First-principles data

According to r2SCAN, YSc2Zr2 in P4/mbm has a principal component of the electric field gradient at the zirconium site of -5.48 ×10²¹ V/m², a Zr quadrupolar asymmetry parameter η_Q of 0.68, a Zr quadrupolar coupling magnitude of 23.3 MHz and a highest zero-field quadrupole resonance frequency of the Zr nuclei of 6.51 MHz. At the r²SCAN+U level, Tl₂CrPu₃O₁₂ in C2/m, no. 12 shows a Cr local moment of 2.28 μ_B. At the r²SCAN+rVV10 shifted to the HSE06 gap level, NaCl-type SrTe shows a direct absorption coefficient at 589 nm of 0.00 per μm and an ideal solar cell efficiency for a 0.5 μm thick absorber with direct absorption only of 1.8 %. According to r²SCAN+rVV10, PbSnBr₄ in C2/m, no. 12 has a density-of-states mass m_d* for holes of 2.0 m0, a VB effective density of states at 300 K of 7.3e+19 per cm³ and an energy spacing of the two uppermost valence bands of 0.53 eV. According to r2SCAN, zinc-blende MnSe in F-43m has a compression modulus of 52 GPa. According to r2SCAN, Y₂GeO₅ in Pnma, no. 62 has a principal component of the electric field gradient at the germanium site of 7.85 ×10²¹ V/m², a Ge quadrupolar asymmetry parameter η_Q of 0.66, a Ge quadrupolar coupling magnitude of 37.2 MHz and a highest zero-field quadrupole resonance frequency of the Ge nuclei of 5.98 MHz. According to r2SCAN, MnV3S6 in P6322 has a S quadrupolar coupling magnitude of 5.57 MHz and a highest zero-field quadrupole resonance frequency of the S nuclei of 3.02 MHz. At the r²SCAN+U+rVV10 level, Ag₂NiI₄ in Fmm2, no. 42 shows a CBM effective mass of 20.00 m0. According to r2SCAN, Fe₅Pd in Cmmm, no. 65 has a modulus of rigidity of 57.7 GPa, a Young's modulus of 156 GPa, a Poisson coefficient of 0.35, a crystal density of 8.52 g cm⁻³, an inverse volume compressibility of 176 GPa and an A_U of 2.0. According to r²SCAN shifted to the HSE06 gap, Nd₄Zr₃O₁₂ in P1̄, no. 2 has a long-wavelength refractive index of 2.01, a high-frequency dielectric constant of 4.03, a RI at 589 nm of 2.04, an optical birefringence (λ → ∞) of 0.038, a birefringence at 589 nm of 0.041 and a ν_d of 40. At the r²SCAN + spin-orbit coupling level, Rb₆O(PO₄)Cl in F4̄3m, no. 216 shows a spin splitting ΔE_VB of 1 meV and a magnitude of the conduction-band spin splitting of 0.00 meV. At the r2SCAN level, YGa₄Al in Pmma, no. 51 shows an unscreened Drude plasma energy of 5.51 eV, a minimum principal-axis bare plasma energy ħω_p,min of 5.28 eV, a position of the lowest plasmon resonance of 14.27 eV, a plasmonic quality factor −ε_1/ε_2 at 633 nm of 0.66, a total solar absorptance of an opaque surface of 23 % and a fraction of daylight transmitted by a 10-nm-thick film of 10 %. According to r2SCAN, Sr₂CaAu₆ in P6/mmm, no. 191 has an unscreened Drude plasma energy of 5.27 eV, a minimum principal-axis bare plasma energy ħω_p,min of 4.20 eV, a position of the lowest plasmon resonance of 7.76 eV, a plasmonic quality factor −ε_1/ε_2 at 633 nm of 0.35, a total solar absorptance of an opaque surface of 43 % and a fraction of daylight transmitted by a 10-nm-thick film of 45 %. At the r2SCAN level, Ca₂AgSi₂ in C2/m, no. 12 shows a L* value of 71, an a* coordinate in CIELAB color space of -1, a CIE 1976 b* coordinate of -4 and a chroma C* of 4. According to r2SCAN, YIr2CuB in P4/mmm has a maximum ρλ over the transport axes of 34.5 ×10⁻¹⁶ Ω m². At the r²SCAN+rVV10 level, demicheleite-(Cl) (BiSCl) in Pnma, no. 62 shows a CBM effective mass of 0.67 m0. At the r²SCAN+rVV10 level, La4Te2SeS in P2/m shows a calculated E_g (with SOC) of 0.00 eV. At the r2SCAN level, BaPd₂AgIn₄ in R3̄m, no. 166 shows a Bader partial charge averaged over Ba sites of 1.24 e, a Bader partial charge averaged over Pd sites of -0.80 e, a Bader partial charge averaged over Ag sites of -0.24 e and a Bader partial charge averaged over In sites of 0.15 e. At the r²SCAN+U level, CaCrSiO₅ in C2/c, no. 15 shows an electron density-of-states effective mass of 4.2 m0, a 300 K effective density of conduction-band states N_C of 2.2e+20 per cm³, a CB1–CB2 separation within the CBM spin channel of 0.01 eV, a separation between the spin-up and spin-down conduction band minima of 2.03 eV, an effective mass of holes of 0.45 m0 and a density-of-states mass m_d* for holes of 1.8 m0. According to r²SCAN+U, Rb₂Np₂O₇ in Imma, no. 74 has an energy above hull (E_hull) of 0.0 meV per atom and a crystal density of 6.59 g cm⁻³. According to r²SCAN+U, Ca₂LaFe₃O₈ in Pmc2₁, no. 26 has a modulus of rigidity of 67.3 GPa, a Young's modulus of 175 GPa, a Poisson coefficient of 0.30, a crystal density of 4.94 g cm⁻³, an inverse volume compressibility of 149 GPa and an A_U of 0.06. At the r²SCAN+rVV10 level, C₈H₁₇NO₂ in P2₁, no. 4 shows an electron density-of-states effective mass of 5.9 m0, a 300 K effective density of conduction-band states N_C of 3.6e+20 per cm³, an energy separation between the two lowest conduction bands of 0.01 eV, an effective mass of holes of 12 m0, a density-of-states mass m_d* for holes of 15 m0 and a VB effective density of states at 300 K of 1.5e+21 per cm³. At the r2SCAN level, In in Fddd, no. 70 shows a DOS at E_F of 0.41 per eV per atom. At the r²SCAN+rVV10 level, Ag₂TeI₈ in C2/m, no. 12 shows a formation energy of -0.10 eV per atom.